Calculated properties

When an O atom (of a hydroxyl; neighbours In at 2.19 Å (which has 5 O), In at 2.30 Å (6 O); H at 0.970 Å; 0.97 Å from the defect) at interstitial H (charge -1; as a hydroxyl; nearest metals In at 2.5 Å, In at 2.7 Å, Ga at 2.9 Å, In at 3.0 Å and Ga at 3.0 Å) in low-density a-InGaZnO4 model with ρ = 5.53 g·cm⁻³ is calculated with HSE06 on r²SCAN geometries (remark: such values missed their lab check; a learned potential made the glass; it may ionize in a larger cell; metals trap two of the electrons, and in HSE06 such forms are almost never as stable as charge +1; the sign means little, as η is near 1), the quadrupole coupling C_Q of ¹⁷O is -6.39 MHz and the field-gradient asymmetry η is 0.98.